TiCoAs (space group Pnma), (010) surface, 3.7 Å film by DFT (LDA) (remark: doubtful: it includes the strain energy of another functional's geometry) => E_surf 2.23 J/m^2
BaFeCoP2 (space group I-4m2), (100) surface, 3.7 Å film by DFT (r2SCAN) (remark: doubtful) => E_surf 1.21 J/m^2
LaIrGe2 (space group Cmcm), (001) surface, 8.7 Å film by GAM (remark: doubtful: it includes the strain energy of another functional's geometry) => E_surf 0.81 J/m^2
Pd5CuGa6 intermetallic (space group Cmmm), (010)-oriented surface, 13.0 Å film by PET-OMat-S (machine-learned potential) => E_surf 0.72 J/m^2